Ag2Al (#15), (100)-oriented surface, 7.1 Å film | BEEF-vdW (remark: doubtful) | work function Φ: 4.49 eV